DFT results

crystal & symmetry & theory & bulk modulus K [GPa] \\
\hline
ordered In$_{0.4}$Ga$_{0.6}$As$_{0.4}$Sb$_{0.6}$ & R3m, rhombohedral & PET-MAD-S 1.6 (machine-learned potential) & 50 \\